First-principles data

r²SCAN+rVV10 gives (0001)-oriented wurtzite GaN between short-circuited nitrogen-terminated VN(111) electrodes (thickness 8 cation planes, B1-VN strained in plane to the ferroelectric, atomically sharp interfaces, monodomain) (remark: not checked against measurements) a minimum principal strain of the electrode matched to the film (tensile positive) of -3.2 % and a major principal strain imposed on the electrode to fit the film (positive in tension) of -3.2 %.